HfZrS4 (P2/m), sheet, 1 layer by PBE0+D3(BJ) → calculated lowest direct bandgap 2.628 eV
boron phosphide (#194), two-dimensional structure, 1 layer by PET-OMat-S (machine-learned potential) (remark: doubtful: it includes the strain energy of another functional's geometry) → E$_{form}$ -0.04 eV atom⁻¹
tetragonal Cu$_{3}$Ba$_{2}$YO$_{6}$(101) surface (#123), 7.4 Å film by PW91 (remark: doubtful: it includes the strain energy of another functional's geometry) → surface formation energy 0.82 J/m²
Bi$_{2}$Sb$_{4}$Se$_{6}$Te$_{3}$, two-dimensional structure by revTPSS → calculated maximum gap around the Fermi energy 0.859 eV, calculated energy separation between the highest filled and lowest empty states 0.859 eV